Simulation summary

| Compound | Theory | Remark | Activation barrier with respect to the separately adsorbed reactants [eV] |
|---|---|---|---|
| surface reaction CHCHCHC(CH)CHC(ads) + O(ads) → CCHCHC(CH)CHC(ads) + OH(ads) on Ru(0001) | optB88-vdW//rev-vdW-DF2 | the same calculation in rev-vdW-DF2 missed its lab check | 1.59 |
| surface reaction MoCl4(ads) + H(ads) → MoCl3(ads) + HCl(ads) on Mo(321) | RPBE//rev-vdW-DF2 | probably too high; only an estimate, as no saddle converged; a reactant or product has no intact minimum | 2.74 |
| surface reaction CH2CCCHCHC(ads) + O(ads) → CHCCCHCHC(ads) + OH(ads) on Rh(211) | rev-vdW-DF2 | this method missed its lab check | 1.20 |
| reaction Ir(CH2CHCHCH2)(Cp)* + O* → Ir(CH2CHCCH2)(Cp)* + OH* on Ir(211) | r2SCAN+rVV10//rev-vdW-DF2 | the same calculation in rev-vdW-DF2 missed its lab check; the barrier may be far too high, as the path may not begin at the reactant's lowest pose | 2.57 |